DFT results

Calculations on CaPd2Au4 (I4/mmm) with HSE12s yield a density of states within about 0.2 eV of the Fermi level of 0.248 states/eV per atom.

Calculations on the (1 0 0) face of UFeAs₂ (P4/nmm) (3.9-Å-thick slab) with PBEsol+SOC yield a surface energy of 1.3 J/m².

Calculations on the (1 1 0) face of MoPtPdNi (P4mm) (3.8-Å-thick slab) with r2SCAN yield a density of states within about 0.2 eV of the Fermi level of 1.220 states/eV per atom.

With PBEsol, we obtain for a (100)-oriented film of MoIr₈ (approx. thickness: 8 Å, orientation: {110} (parent cubic basis), substitution: Pd for outermost Ir) a work function of 4.7 eV.

Calculations on Cd substituting for Pd (15-fold site) in CaPd12 (P6/mmm) (2.78% Cd) with N12 yield a density of states within about 0.4 eV of the Fermi level of 1.390 states/eV per atom.

Calculations on the (11-20) surface of TaWN (P3m1) (6.1 Å film) with r2SCAN yield a mean distance to the nearest neighbour of 2.020 Å, a distance between the film's outermost nuclei of 4.659 Å and a shortest distance between two atoms of 1.942 Å.

Calculations on the (11-20) surface of Ga2Al2NP3 (P3m1) (3.7 Å film) with PBEsol yield an ionization potential of 5.9 eV.

Calculations on the (0 1 0) face of MoRhP (Pnma) (3.9-Å-thick slab) with r²SCAN+rVV10 yield a surface energy of 2.6 J/m².

Calculations on SnSi₂N₄ (P2₁/m) with PBEsol yield a longitudinal speed of sound in a polycrystal of 7.976 km/s, a transverse speed of sound in a polycrystal of 3.865 km/s and an elastic Debye temperature of 559.7 K.

With LDA, we obtain for InGaAl4Sb6 (Cm) (remark: doubtful: it includes the strain energy of another functional's geometry) an energy of formation of -0.1 eV per atom.

With SCAN+rVV10, we obtain for Zr substituting for Hf (site 2 of 4) in Hf4S3Se4Te (P3m1) (1 in 12) a substitution energy of -0.1 eV.

With r2SCAN, we obtain for Sc₃Ni₈In (P3m1) a density of states within about 0.4 eV of the Fermi level of 0.806 states/eV per atom.

With GAM, we obtain for Hf₃ZrP₃O (Imma) (remark: doubtful: it includes the strain energy of another functional's geometry) an energy of mixing from Zr4P3O and Hf4P3O in the Cmmm structure of -2.047 meV/atom.

With MACE-MPA-0 (machine-learned potential), we obtain for Sr₂ZrTiO₆ (I4/m) an energy of formation of -3.3 eV per atom.

With PBEsol, we obtain for the (1 0 0) face of Sr₅Zn₂ (C2/c) (9.1-Å-thick slab) a calculated band gap of 0.0 eV.

Calculations on Zn₄Si₃GeO₁₂ (R3) with PBEsol yield an energy of formation of -2.0 eV per atom.